With r2SCAN meta-GGA, we obtain for trigonal Zr3C2N [#164] a modulus of elasticity in shear of 182 GPa and a Young's modulus (Y) of 436 GPa.